First-principles data

Formula  Case  Method  Remark  Result
monoclinic ZrO2  v(O)-Ta(Zr) pair, charge 0, spin 1/2, on the O site with 4 Zr at a mean 2.21 Å, about C1 symmetry, nucleus: Zr with 7 O at 2.04 to 2.27 Å, 3.58 Å from the atom with the most spin  HSE  -  local spin population from Voronoi analysis 0.005 electrons; Ns↑ − Ns↓ in the atom's PAW sphere 0.001 electrons; integrated d spin density inside the atomic PAW sphere 0.003 electrons
ZnF2(101) slab  reaction Zn(CH3)2* → Zn vacancy + Zn(CH3)2(g) at a top Zn atom (originally bonded to 5 F), 1.32 nm^2 surface supercell  rev-vdW-DF2//r2SCAN+rVV10  not checked against measurements; a state may be metastable  E_des(etch product) 0.90 eV